When a silicon monovacancy (VSi) in TiSi$_2$ (#63) (4c silicon site, first neighbor another silicon atom 2.38 Å away) is calculated with RPBE + dilute-defect thermodynamics (remark: not checked against measurements), the effective formation energy at low temperature (stoichiometric crystal) is 0.79 eV.
When Ni(CH3C(O)CC(CH3)O)(acac) adsorbed on Al/Ni-terminated NiAl(110) (acac: acetylacetonate) is calculated with RPBE//rev-vdW-DF2 (remark: the same calculation in rev-vdW-DF2 missed its lab check), the formation energy (against Ni(s), CH4(g), H2O(g) and H2(g)) is 12.85 eV.
We ran r²SCAN ΔSCF on r²SCAN+rVV10 geometries on an O atom (in O2S; bonded to S) of reacted SO2 (inserted into a surface Si-Si bond) on Si(100)-(2×1) with two Cl atoms per dimer, one at each end (surface coverage 0.85 nm⁻²) (remark: its lab check passed, but had no case like this; other products may be lower) and found that its core-level O 1s binding energy (from the vacuum level of the adsorbate-free surface, calibrated to one measured line) is 536.36 eV.
We ran dielectric-dependent range-separated hybrid r²SCAN on B_Se defect in a free-standing 1T-PtSe$_2$ monolayer and found that its highest stable charge is 1 e and its lowest stable charge is -1 e.